DFT results

With r2SCAN, we obtain for an O atom (bonded to 1 In, 1 Ga and 1 Zn at 1.84 to 2.15 Å) in amorphous InGaZnO4 (cooled at 270 K/ps) (defect-free, quenched sample 8) (remark: such values missed their lab check; a learned potential made the glass) an electric quadrupole coupling constant C_Q of the O-17 nucleus of 4.90 MHz and a η_Q of 0.28.